According to TASK, TiHfN₂O [#107] has a calculated band gap of 1.74 eV.
At the SevenNet-0 (machine-learned potential) level, ZnIr₂Ge [#123] shows a bulk modulus of 181 GPa.